Within HISS+SOC, Au1 Ca1 Cu4 [F-43m] is found to have a calculated electronic band gap of 0.00 eV.
ordered Zr0.5Ti0.5Te2 [P2/m] (P = 1.5 GPa) was studied in HSE06+D3(BJ), where its calculated electronic band gap equals 0.00 eV.